First-principles data

amorphous InGaZnO4 of low density (5.24 g/cm³), In atom (bonded to 5 O; to 6 O without the defect; 2.36 Å from the defect) at an O vacancy (charge 0; the missing O was bonded to 2 In and 1 Ga; nearest metals In at 2.4 Å, In at 2.5 Å, Ga at 3.1 Å, Ga at 3.4 Å and In at 3.5 Å) | HSE06 on r2SCAN geometries (remark: such values missed their lab check, which had only other elements; a learned potential made the glass) | ¹¹⁵In NQCC (C_Q) 127 MHz